Calculated properties

Formula	Symmetry	System	Theory	Remark	Surface energy [J/m2]
CsBr2 (cesium bromide)	#139	(100) surface plane, film 12.2 angstroms in thickness	sX-LDA	doubtful: it includes the strain energy of another functional's geometry	0.22
Cs3K2AuAs2 (cesium potassium gold arsenide)	#166	(11-20) surface plane, film 8.9 angstroms in thickness	HISS	doubtful: it includes the strain energy of another functional's geometry	0.33
Y3PtPd2Sn3 intermetallic	#189	(10-10) surface plane, film 19.3 angstroms in thickness	PET-MAD-S 1.6 (machine-learned potential)	-	1.32
PdNi3 intermetallic	#166	(11-20) surface plane, film 3.9 angstroms in thickness	HSE06	doubtful: it includes the strain energy of another functional's geometry	1.51